Calculated properties

crystal & space group & method & remark & ΔEf [eV per atom] \\
\hline
trigonal GaNbF₆ & P312, No. 149 & rMS-RPBEl & - & -2.61 \\
tetragonal NbTaZr & I4mm, No. 107 & r2SCAN & - & 0.08 \\
Ba2ScSbO6 & Fm-3m & WC & - & -2.84 \\
In2Al2NP3 & C2 & HSE06 & - & -0.49 \\
hexagonal ZnSrSi & P6₃/mmc, No. 194 & r²SCAN+SOC & - & -0.52 \\
cubic V₄NbTi & F-43m, No. 216 & PET-OMat-S (machine-learned potential) & - & 0.00 \\
trigonal CuNiCo & P3m1, No. 156 & LDA & doubtful: it includes the strain energy of another functional's geometry & 0.09 \\
hexagonal CuLaAs & P6₃/mmc, No. 194 & PBEsol & - & -0.95 \\
monoclinic In₂Al₂N₂PAs & Cm, No. 8 & PBEsol & - & -0.24 \\
monoclinic NbTaO₂I₆ & Cm, No. 8 & PBEsol & doubtful: it includes the strain energy of another functional's geometry & -1.34 \\
orthorhombic CoFe₃B₂ & Fmm2, No. 42 & optB86b-vdW & doubtful: it includes the strain energy of another functional's geometry & -0.31 \\
orthorhombic Sn₂MgAs₂ & Cmc2₁, No. 36 & PBEsol & - & -0.14 \\
Rb2YScSeS3 & Pm & HSE06 & - & -1.96 \\
tetragonal MgCdCs₂I₂Br₄ & I4/mmm, No. 139 & MACE-MPA-0+D3(BJ) (machine-learned potential) & - & -1.60 \\
monoclinic Al₂Ag₂STeSe₂ & C2, No. 5 & PET-OMAD-S (machine-learned potential) & - & -0.53 \\
hexagonal AlAuNiZr & P-6m2, No. 187 & HSE06 & doubtful: it includes the strain energy of another functional's geometry & -0.64 \\
monoclinic Ge₂BiSbTe₅ & Cm, No. 8 & LDA & doubtful: it includes the strain energy of another functional's geometry & -0.04 \\
orthorhombic Ir₅W₃ & Amm2, No. 38 & MACE-MPA-0 (machine-learned potential) & - & -0.31 \\
Pd2Au7 & P-31m & LDA & - & -0.04 \\
tetragonal Al₃W₂ & P4/m, No. 83 & HSE06 & - & 0.06 \\
tetragonal Cd₄MgO₅ & I-4, No. 82 & HSE06 & - & -1.34 \\
tetragonal V₃Hf₃C₅N & P4/mmm, No. 123 & r2SCAN & - & -0.81 \\
orthorhombic TaAgTe₃ & Cmcm, No. 63 & r2SCAN & - & -0.25 \\
tetragonal Hg₂AgBSe₄ & I-4, No. 82 & HSE06 & - & -0.22 \\
In4N3As & Pmm2 & LDA & - & -0.07 \\
BaLaCu2Sb2 & P-3m1 & PET-MAD-S 1.6 (machine-learned potential) & - & -0.89 \\
triclinic AuIn₂ScO₆ & P-1, No. 2 & vdW-DF-cx & - & -1.82 \\
tetragonal AgNaS & P4/nmm, No. 129 & MACE-MPA-0 (machine-learned potential) & - & -0.61 \\
La4CS2 & Cmmm & r2SCAN & - & -1.49 \\
rhombohedral SnPbSSe & R3m, No. 160 & HSE06 & - & -0.48 \\
tetragonal Al₂CoMn₂Fe & I4/mmm, No. 139 & r²SCAN+rVV10 & - & -0.22 \\
orthorhombic HgZnSTe & Pmm2, No. 25 & PET-OMAD-S (machine-learned potential) & - & -0.36 \\